We ran DFT-PBEsol on AlBAs2 [P-4m2] and found that its lowest ω_opt(Γ) (< 0 if imaginary) is 70.55 1/cm.
We ran DFT-HSE06 on Ca2NiAuN [P4/mmm] and found that its theoretical band gap is 0.0 eV.